First-principles data

Compound; Symmetry; System; Method; Result
Zr3TiSb2As2; #156; neutral antimony-on-titanium antisite defect (Sb_Ti), supercell size: 32 atoms; v2-sregTM; D(E) averaged from about 0.4 eV below to about 0.4 eV above EF 0.407 states/eV per atom
N5S5Cl; #15; selenium substituting for chlorine (Se_Cl), 1 of 4 replaced; PBEsol+D3; theoretical occupied-unoccupied gap 0.153 eV